La5P4As [Immm] / MS0 / E_form -1.7 eV atom⁻¹
TiCoMo [Imma, orthorhombic] / LDA (remark: doubtful: it includes the strain energy of another functional's geometry) / E_form -0.1 eV atom⁻¹
Sr2OsH6 [Fm-3m, cubic] / r²SCAN / E_form -0.7 eV atom⁻¹
Ag5F4Br [I4/m, tetragonal] / PET-MAD-S 1.6 (machine-learned potential) / E_form -1.0 eV atom⁻¹
BaPt4Au [P-6m2, hexagonal] / r²SCAN / E_form -0.6 eV atom⁻¹
Mg4IrAuIn2 [P-6m2, hexagonal] / PBEsol / E_form -0.3 eV atom⁻¹
ScTiP [P4/nmm] / r²SCAN / E_form -1.3 eV atom⁻¹
Ga7P2N4Sb [R3m, rhombohedral] / SG4 (remark: doubtful: it includes the strain energy of another functional's geometry) / E_form -0.1 eV atom⁻¹
Ag2YGaSe4 [I-4, tetragonal] / r²SCAN / E_form -0.9 eV atom⁻¹
SrPdO3 [P6_322, hexagonal] / r²SCAN / E_form -1.7 eV atom⁻¹
In2SSe2 [C2/m] / r2SCAN+D3(BJ) / E_form -0.7 eV atom⁻¹
Rb6Te2SeS [P3, trigonal] / r²SCAN / E_form -1.2 eV atom⁻¹
GaB4P4Sb [Imm2, orthorhombic] / RPA@r2SCAN / E_form -0.2 eV atom⁻¹
BiScS3 [P2_1/m, monoclinic] / r²SCAN / E_form -1.3 eV atom⁻¹
Rh4SbAs3Se4 [R3, rhombohedral] / PBEsol / E_form -0.6 eV atom⁻¹
Ba2La2O2SeS2 [C2/m, monoclinic] / SevenNet-0 (machine-learned potential) / E_form -2.5 eV atom⁻¹
SrPd2P4 [I4/mmm, tetragonal] / rSCAN (remark: doubtful: it includes the strain energy of another functional's geometry) / E_form -0.7 eV atom⁻¹
TaTe2H [R3m] / RPA@r2SCAN / E_form -0.5 eV atom⁻¹
WAg3 [Pmmm, orthorhombic] / r²SCAN / E_form 0.6 eV atom⁻¹
Sc4Co [I4/m, tetragonal] / MS0 (remark: doubtful: it includes the strain energy of another functional's geometry) / E_form -0.1 eV atom⁻¹
ZrTiMo2Si2 [P4mm] / PBEsol / E_form -0.6 eV atom⁻¹
MgCu2In2S5 [Cm, monoclinic] / HSE06 / E_form -0.8 eV atom⁻¹
Cs2TlInBr4 [P2/m, monoclinic] / PBEsol / E_form -1.3 eV atom⁻¹
LuRu2B2 [I4/mmm] / PBEsol / E_form -0.4 eV atom⁻¹
Al5As4Sb [Imm2, orthorhombic] / PBEsol / E_form -0.4 eV atom⁻¹
Ta2Si3Ge5 [R3m, rhombohedral] / LDA (remark: doubtful: it includes the strain energy of another functional's geometry) / E_form 0.5 eV atom⁻¹
Y3PtZn2 [P4/mmm, tetragonal] / BEEF-vdW / E_form -0.7 eV atom⁻¹
Rb2CuAuO4 [Amm2, orthorhombic] / HSE06 / E_form -0.8 eV atom⁻¹
TaRhCoCu [F-43m, cubic] / AM05 / E_form -0.2 eV atom⁻¹
FeB-type titanium monosilicide [Pnma, orthorhombic] / r2SCAN-L / E_form -0.7 eV atom⁻¹ [experimental value: formation enthalpy -39.2 kcal/mol, or -0.85 eV/atom (298 K)]
Cd3S2Se [Cmc2_1, orthorhombic] / PET-OMat-S+D3(BJ) (machine-learned potential) / E_form -0.6 eV atom⁻¹
TaVMo2 [Cmmm, orthorhombic] / optB86b-vdW (remark: doubtful: it includes the strain energy of another functional's geometry) / E_form -0.1 eV atom⁻¹